Simulation summary

formula  symmetry  functional  hole mass (harmonic mean over directions) [m_e]  shear modulus (Hill average) [GPa]  Young's modulus (Hill average) [GPa]  Poisson's ratio (Hill average)  longitudinal speed of sound in a polycrystal [km/s]
Pb2LaNbO6  C2/m  r²SCAN  0.879  39.65  104.7  0.320  4.349